Computed values

CH₃OH* → CH₃O* + H* on Ru(0001) with 1.9 chd per nm², 1.59 nm² cell, chd: 1,3-cyclohexadiene | r2SCAN+rVV10//rev-vdW-DF2 (remark: the same calculation in rev-vdW-DF2 missed its lab check on clean surfaces' barriers; the clean surface's cell may differ in width) | ΔETS relative to the clean surface (gas-phase reference for both) 0.02 eV
reaction MoCp(CO)2(NO)* + O* → Mo(cyclo[CCHCHCHCH])(CO)2(NO)* + OH* on Mo(110) precovered with 11.4 O per nm², 1.75 nm² surface supercell | rev-vdW-DF2 (remark: this method missed its lab check on clean surfaces' barriers; the layer has a lower arrangement that the search missed; the layer rearranges into a higher form than its reference, and a lower one may exist; the clean surface's cell may differ in width) | ΔETS relative to the clean surface (gas-phase reference for both) 3.52 eV